Simulation summary

r2SCAN+rVV10 gives the reaction Ga(C2H5)3(g) → Ga(C2H5)2* + C2H5* (dissociative adsorption; Ga(C2H5)2 goes to the As atom and C2H5 to the In atom) at two bonded surface atoms (bare In and bare As) on clean (110)-oriented InAs surface (surface cell area 1.57 nm²) a transition-state interatomic distance of the Ga–As bond made in the reaction of 2.54 Å, a transition-state interatomic distance of the C–In bond made in the reaction of 2.36 Å, a R(Ga-C) in the transition-state geometry, bond broken of 2.43 Å and a lower bound on ν_imag at the transition state of 43 1/cm.